compound; space group; system; method; remark; result
zinc-blende SiC; -; Mn(Si), net spin 4 μB at charge -1 and 5 μB at charge -2; DD-r2SCAN; such values missed their lab check; "vertical absorption energy for exciting an electron from the defect at charge -2 to the conduction band 0.65 eV; vertical emission energy for recombination of a valence band hole with the defect in charge state -2 1.95 eV"
bixbyite In2O3; Ia-3; Ag on In's site, on the In site with 6 O neighbours at a mean 2.19 Å, net spin 1 μB at charge +1 and 0 μB at charge 0, in a metastable form at charge +1; r2SCAN; "the host also self-traps holes; such energies were too low in their lab check"; vertical photoionization energy for hole emission from charge state +1 1.08 eV
α-quartz SiO2; -; Va(Si)–H(i) pair, net spin 0 μB at charge -1 and 1 μB at charge -2; HISS; "a lower electronic state was found; one charge is never the lowest (negative U); such values missed their lab check"; "vertical absorption energy for exciting an electron from the defect at charge -2 to the conduction band 7.54 eV; vertical emission energy for recombination of a valence band hole with the defect in charge state -2 1.43 eV"
hexagonal La2O3; P-3m1; C on La's site, net spin 0 μB at charge -1 and 1 μB at charge -2, in a metastable form at charge -1; HSE06; "it has rearranged away from the named sites; one charge is never the lowest (negative U); the same atoms are lower as another defect; such energies were too low in their lab check"; vertical absorption energy for exciting an electron from the defect at charge -2 to the conduction band 2.20 eV
hafnium zirconium oxide (HfZrO4); Pc; Al(Zr)–H(i) pair, net spin 1 μB at charge -1 and 0 μB at charge -2, in a metastable form at charge -2; DD-r2SCAN; "one charge is never the lowest (negative U); such values missed their lab check"; vertical absorption energy for exciting an electron from the defect at charge -2 to the conduction band 1.34 eV
Si; -; Au(Si)–C(i) pair, net spin 0 μB at charge -1 and 1 μB at charge -2; HSE06; "the same atoms are lower as another defect; the spin is unsure; may be a broken-symmetry spin state; such energies were too low in their lab check"; "vertical absorption energy for exciting an electron from the defect at charge -2 to the conduction band 0.20 eV; vertical emission energy for recombination of a valence band hole with the defect in charge state -2 0.95 eV"
monoclinic Ga2O3; -; Li(Ga)–Va(O) pair, on the O site with 3 Ga neighbours at a mean 1.91 Å and the Ga site with 6 O neighbours at a mean 2.00 Å, net spin 1 μB at charge -1 and 0 μB at charge -2, in a metastable form at charge -2; HISS; "one charge is never the lowest (negative U); such values missed their lab check"; vertical absorption energy for exciting an electron from the defect at charge -2 to the conduction band 3.30 eV
cubic Y2O3; -; vanadium replacing yttrium, on the Y site with 6 O neighbours at a mean 2.28 Å, net spin 1 μB at charge +3 and 0 μB at charge +2; DD-r2SCAN; "the host also self-traps holes; such values missed their lab check"; vertical photoionization energy for hole emission from charge state +3 2.47 eV
aluminum nitride (AlN); -; Cl(N), net spin 1 μB at charge +1 and 0 μB at charge 0, in a metastable form at charge 0; HISS; such values missed their lab check; "vertical absorption energy for exciting an electron from the defect at charge 0 to the conduction band 2.09 eV; vertical emission energy for recombination of a valence band hole with the defect in charge state 0 4.52 eV"
gallium nitride (GaN); -; P(N)–H(i) pair, net spin 1 μB at charge 0 and 0 μB at charge -1, in a metastable form at charge -1; DD-r2SCAN; "one charge is never the lowest (negative U); such values missed their lab check"; "vertical absorption energy for exciting an electron from the defect at charge -1 to the conduction band 2.15 eV; vertical emission energy for recombination of a valence band hole with the defect in charge state -1 1.54 eV"
polar orthorhombic HfO2; Pca21; Si(Hf), net spin 1 μB at charge -1 and 0 μB at charge -2; HISS; such values missed their lab check; "vertical absorption energy for exciting an electron from the defect at charge -2 to the conduction band 2.60 eV; vertical emission energy for recombination of a valence band hole with the defect in charge state -2 4.37 eV"
rutile TiO2; P42/mnm; Pt(Ti), net spin 2 μB at charge +2 and 1 μB at charge +1; HSE06; "the spin is unsure; depends on the cell's size; the host also self-traps holes; such energies were too low in their lab check"; vertical photoionization energy for hole emission from charge state +2 1.48 eV
indium gallium zinc oxide (InGaZnO4); P2/m; N(O)–Va(Zn) pair, with its cations ordered, on the O site with 3 In + 1 Zn neighbours at a mean 2.12 Å, and after taking an electron on the O site with 2 Ga + 2 Zn neighbours at a mean 1.99 Å, net spin 0 μB at charge +3 and 1 μB at charge +2; HSE06; "it has rearranged away from the named sites; the same atoms are lower as another defect; such energies were too low in their lab check"; "vertical absorption energy for exciting an electron from the defect at charge +2 to the conduction band 2.82 eV; vertical emission energy for recombination of a valence band hole with the defect in charge state +2 0.20 eV"
m-ZrO2; -; Cu(Zr), net spin 3 μB at charge +2 and 2 μB at charge +1; DD-r2SCAN; "the same atoms are lower as another defect; the spin is unsure; the host also self-traps holes; such values missed their lab check"; vertical photoionization energy for hole emission from charge state +2 2.04 eV